Compound  Space group  Case  Method  Result
CoPd2  C2/m  nonmagnetic calculation  r²SCAN  mean density of states in a window of roughly ±0.2 eV centred on E_F 2.186 states/eV per atom; ΔE vs. the FM-initialized calculation 950.3 meV per Co atom
CoV  Pm-3m  +0.5% [110] uniaxial strain  LAK  total magnetic moment per atom 0.99 μB/atom